Simulation summary

Q: What does DFT-PBEsol give for RbNa2TaSe4 in I-42m (at 4 GPa)?
A: The frequency of the lowest Γ-point optical mode (negative values denote imaginary frequencies) is 24.41 cm^-1, the average ε∞ is 5.165, the n_avg (long-wavelength limit, mean over directions) is 2.273 and the optical birefringence (extraordinary minus ordinary) is -0.020.

Q: What does DFT-r2SCAN give for TiTaMo2O6 in R3 (on the lattice of TiVMo2O6)?
A: The frequency of the lowest Γ-point optical mode (negative values denote imaginary frequencies) is -142.4 cm^-1.